{"formula": "UHSeBr", "sg": "R3m", "xc": "r²SCAN+rVV10", "heat of formation [eV per atom]": -1.26}